{"compound": "4H-SiC", "space_group": "P63mc", "system": "La on C's site, 4H polytype, hexagonal (h) C site, charge +3, La relaxed off the site", "method": "r²SCAN", "on-site force constant of La along the softest direction [eV/Å²]": 8.9, "La self-force constant in the principal direction of intermediate stiffness [eV/Å²]": 22.1, "on-site IFC of La (stiffest axis) [eV/Å²]": 30.7}